We ran hybrid DFT (HSE06) on Ti3Zr (space group Cmmm) (in the Sc3Zr lattice) and found that its net magnetic moment μ is 0.88 Bohr magnetons per atom.

We ran DFT (PBEsol) on ZnCdHfO4 (space group Amm2) (remark: doubtful: the cell and its end members may not have kept one structure) and found that its enthalpy of mixing ΔH_mix from the Cmmm end members Zn2HfO4 and Cd2HfO4 is 34.63 meV per atom.